Simulation summary

crystal	symmetry	method	remark	ΔE_mix vs. I4/mmm In and I4/mmm Sn [meV atom⁻¹]
tetragonal Sn3In	I4/mmm, No. 139	PBEsol	doubtful	3.610